the study of a defect (r²SCAN, against HSE06's band edges) gives a C interstitial (C_i) in indium monoantimonide-I a defect formation energy at mid-gap under the most favorable growth conditions of 4.64 eV and a ΔE_f of the interstitial (E_F at mid-gap, μ of the pure element) of 4.64 eV.
r²SCAN gives Fe3Co4Ge (iron cobalt germanide) [P4/mmm, #123] a spin polarization of the current (negative for minority spin) of 89 %, a lowest plasma frequency ω_p along any direction of 5.45 eV, a maximum plasma frequency over all directions of 5.49 eV, a resistivity–MFP product of 13.9 10⁻¹⁶ Ω m², a resistivity × electron MFP, best axis of 13.9 10⁻¹⁶ Ω m² and a ρλ along the worst axis of 14.0 10⁻¹⁶ Ω m².